r2SCAN gives silicon-site scandium in alpha-quartz silicon dioxide in P3_221, trigonal (spin magnetic moments of 1 and 0 μB in charge states 0 and -1, respectively) (remark: such values missed their lab check) a reorganisation energy λ for q = 0, starting at the q = -1 equilibrium geometry of 0.54 eV, a Huang–Rhys factor in charge state 0, starting from the geometry of charge state -1 of 9.3, an effective phonon energy ħΩ in charge state 0, along the 0/-1 configuration coordinate of 31 meV, a reorganisation energy λ for q = -1, starting at the q = 0 equilibrium geometry of 0.63 eV, a Huang–Rhys factor in charge state -1, starting from the geometry of charge state 0 of 11 and an effective phonon energy ħΩ in charge state -1, along the 0/-1 configuration coordinate of 37 meV.

r2SCAN predicts that a defect pair of a nitrogen vacancy and a hydrogen interstitial in GaN (gallium(III) nitride) (spin magnetic moments of 0 and 1 μB in charge states +2 and +1, respectively) (remark: one charge is never the lowest (negative U); from an extrapolated curve; such values missed their lab check) has a reorganisation energy λ for q = +1, starting at the q = +2 equilibrium geometry of 1.09 eV.

HISS predicts that a defect pair of substitutional bismuth and substitutional zinc in Si (silicon) (spin magnetic moments of 1 and 0 μB in charge states 0 and -1, respectively) (remark: such values missed their lab check) has a reorganisation energy λ for q = 0, starting at the q = -1 equilibrium geometry of 0.14 eV, a Huang–Rhys factor in charge state 0, starting from the geometry of charge state -1 of 6.3, an effective phonon energy ħΩ in charge state 0, along the 0/-1 configuration coordinate of 23 meV, a reorganisation energy λ for q = -1, starting at the q = 0 equilibrium geometry of 0.19 eV, a Huang–Rhys factor in charge state -1, starting from the geometry of charge state 0 of 6.9 and an effective phonon energy ħΩ in charge state -1, along the 0/-1 configuration coordinate of 27 meV.

HISS gives a nitrogen–silicon divacancy in β-silicon nitride in P6_3/m, hexagonal (N site, CN = 3 (Si), d_avg = 1.73 Å, M = 2 μB (q = +1), 1 μB (q = 0)) (remark: such values missed their lab check) a reorganisation energy λ for q = +1, starting at the q = 0 equilibrium geometry of 0.98 eV, a Huang–Rhys factor in charge state +1, starting from the geometry of charge state 0 of 14, an effective phonon energy ħΩ in charge state +1, along the +1/0 configuration coordinate of 60 meV, a reorganisation energy λ for q = 0, starting at the q = +1 equilibrium geometry of 1.04 eV, a Huang–Rhys factor in charge state 0, starting from the geometry of charge state +1 of 16 and an effective phonon energy ħΩ in charge state 0, along the +1/0 configuration coordinate of 60 meV.